DFT results

HfZr3CN3 (R3m), Ta substituting for Zr (Ta(Zr)) (site 2 of 3), 1 out of 12; PBE; cell parameter a 3.251 angstrom; length of lattice vector c 31.89 angstrom; mean distance between the dopant and its 6 nearest neighbours 2.279 angstrom; change in average atomic volume -0.906 %